Simulation summary

We ran r²SCAN on trigonal ClCsGeO6 [P312, No. 149] (-1.6% axial strain in the [11-20] direction) and found that its elastic strain energy is 2.015 meV atom⁻¹ and its uniaxial stress (tension positive) is -2.481 GPa.
We ran HSE03 on rhombohedral Ag3CuSe2 [R32, No. 155] ((11-20) plane strained biaxially by -1.5%) and found that its V/N is 21.3 Å³/atom.
When rhombohedral Cr3MgTe8V [R3m, No. 160] is calculated with PET-OMat-S (machine-learned potential), the bulk modulus B is 34 GPa.
When Ti7Mo6 [R-3m] (+1.5% biaxial strain in the (0001) plane) is calculated with LDA, the mean density of states in a window of roughly ±0.4 eV centred on EF is 1.158 states/eV per atom.
We ran GGA-PBEsol on YZnSn2 [P4/nmm] (+1.2% uniaxial strain along [100]) and found that its V/N is 22.5 Å³/atom.
We ran LDA on C5H5Cl3Ti [P21/m] and found that its calculated lowest direct bandgap is 2.463 eV.
We ran PET-OMAD-S+D3(BJ) (machine-learned potential) on triclinic ordered Ga0.5Al0.5P0.25Sb0.75 [P1, No. 1] (ordering with P1 symmetry, 42% of pairs unlike) and found that its V/N is 25.5 Å³/atom.
When orthorhombic AlTa6W5 [Immm, No. 71] is calculated with GGA-PBEsol, the Debye characteristic temperature from elastic data is 313.3 K.
We ran r²SCAN on hexagonal ordered NaSe0.5S0.5 [P63mc, No. 186] ((10-10) plane strained biaxially by +1.6%) and found that its reciprocal of the direction-averaged inverse hole effective mass is 0.807 m_0, its elastic strain energy is 1.533 meV atom⁻¹ and its average in-plane stress (σxx + σyy)/2 (tensile > 0) is 0.708 GPa.
When TiMoNiRu5 [Pmm2] is calculated with PET-OMat-S (machine-learned potential) (remark: without LO-TO splitting), the highest optical phonon frequency at Γ is 220 cm^-1.
We ran HSE on trigonal GaN2Y [P-3m1, No. 164] and found that its calculated lowest direct bandgap is 1.672 eV, its reciprocal of the direction-averaged inverse hole effective mass is 0.484 m_0 and its median photon energy hν for optical transitions is 6.247 eV.
When ZnSiO3 [R32] (-1% biaxial strain in the (0001) plane) is calculated with GGA-PBEsol, the effective mass of electrons is 0.32 m_0.